compound & space group & theory & weighted surface energy of the Wulff shape [J/m^2] & proportion of the equilibrium particle surface occupied by the dominant facet type [%] & ECS flatness & elongation of the crystal's equilibrium form & equilibrium morphology sphericity & E$_{f}$ of a 5 nm nanoparticle [eV atom⁻¹] \\
\hline
Cu3ScO6 & C2/m & r2SCAN & 0.568 & 56 & 2.59 & 1.12 & 0.73 & -1.236 \\